First-principles data

When SiHCl$_3$ adsorbed on the Si-terminated TaSi$_2$(10$\bar{1}$2) surface is calculated with r2SCAN+rVV10//rev-vdW-DF2 (remark: the same calculation in rev-vdW-DF2 missed its lab check on binding energies; some starts fell apart, so it may be short-lived), the adsorption Gibbs free energy ΔG$_{ads}$(T, p) at T = 200 °C and p = 10 Pa, harmonic approximation is 0.78 eV, the adsorption Gibbs free energy ΔG$_{ads}$(T, p) at T = 300 °C and p = 10 Pa, harmonic approximation is 1.01 eV and the adsorption Gibbs free energy ΔG$_{ads}$(T, p) at T = 400 °C and p = 10 Pa, harmonic approximation is 1.24 eV.

When 7.6×10²⁰ cm⁻³ Sn-doped SiC (polytype 3C, F-43m, C-site dopant fraction 1.56%) (neutral dopants on a regular lattice, r2SCAN cell of the dopant-free crystal, SOC off) is calculated with LAK on r2SCAN geometries (remark: not checked against measurements), the calculated mean energy of the Sn p level in the gap (above the valence band edge) is 0.96 eV, the calculated bottom of the Sn p level in the gap (above the valence band edge) is 0.57 eV, the calculated top of the Sn p level in the gap (above the valence band edge) is 1.23 eV, the Sn p gap-state occupancy is 100 % and the share on Sn of the Sn p level in the gap is 34 %.

We ran HSE06 + Boltzmann transport with a constant mean free path on orthorhombic HfIrGe (Pnma, #62) (r2SCAN-relaxed structure, b < a < c) (remark: the same calculation in r2SCAN missed its lab check; the mean Hall coefficient's sign depends on the scattering that is assumed) and found that its ordinary R$_H$ at 295 K (H ∥ a, low-field limit, negative if electron-like) is -1.52 ×10⁻¹⁰ m³/C, its normal Hall coefficient at 295 K (low field along b, negative for n-type conduction) is 1.22 ×10⁻¹⁰ m³/C, its normal Hall coefficient at 295 K in a weak magnetic field parallel to c (negative for n-type conduction) is 0.237 ×10⁻¹⁰ m³/C and its direction-averaged ordinary low-field Hall coefficient R$_H$ at 295 K (negative for electrons) is -0.021 ×10⁻¹⁰ m³/C.

We ran PBEsol on r2SCAN+rVV10 geometries on an m-HfO$_2$ (100) slab in vacuum (P21/c, 6 cation layers) (each face with 1 O exchanged for NH per 27 Å²) (remark: not checked against measurements) and found that its surface energy per unit area (mean of both faces, relative to the crystal and free NH3 and H2O at 0 K) is 2.37 J/m², its excess energy over the bulk monoclinic (P21/c) polymorph and free NH$_3$ and H$_2$O molecules at 0 K is 671.2 meV per cation and its E(products) − E(reactants) per O replaced by NH when the bare slab reacts with NH$_3$ and liberates H$_2$O is 0.946 eV.

When Ge-doped rutile TiO$_2$ (1 Ge replacing Ti in 8 formula units) (P$\bar{1}$ structure, constrained to the IrO$_2$ lattice in the (101) film plane) is calculated with DFT (LDA) (remark: not checked against measurements), the calculated band gap E$_g$ is 1.83 eV.

When perovskite SrTiO3 with 3 Ba for Sr in 4 formula units (lowest arrangement found, (001) film at +3% biaxial strain, space group Pmm2, pseudocubic axes a ≤ b, single domain at 0 K and fixed strain) is calculated with DFT (LDA) (remark: the same calculation in r2SCAN+rVV10 missed its lab check; for one orientation of the dopants; the cell is polar, so this may be a frozen ferroelectric's response; omits the quantum motion that keeps real SrTiO3 non-polar), the directionally averaged static relative permittivity ε$_r$ is 45.8, the static out-of-plane permittivity is 64.3, the static relative permittivity along the a axis is 36.6, the static permittivity ε$_b$ is 36.6 and the static dielectric constant along c is 64.3.

When Sb on the Si site in β-silicon carbide (q = +1, n$_{def}$ = 1 × 10²⁰ cm⁻³, no scattering by free carriers) is calculated with PBEsol (partly with r2SCAN force constants) + T-matrix and Boltzmann transport (remark: the same calculation in r2SCAN missed its lab check on dopants that give free carriers; the defect's scattering is probably a little low; may not be converged in the phonon mesh; from a small supercell, whose images affect the defect strongly), the lattice contribution to the thermal conductivity at 200 K is 254 W/(m·K), the lattice contribution to the thermal conductivity at 400 K is 154 W/(m·K) and the lattice contribution to the thermal conductivity at 600 K is 110 W/(m·K).

We ran DFT-r2SCAN on Se on a lattice site adjacent to Se on a lattice site in diamond cubic silicon (Fd$\bar{3}$m, #227) (total spin moment of 1 μB in the +1 charge state and 0 μB in the 0 charge state) (remark: depends on the cell's size) and found that its mass-weighted atomic displacement between the relaxed +1 and 0 charge states is 0.44 amu^½ Å and its largest single-atom relaxation between charge states +1 and 0 is 0.02 Å.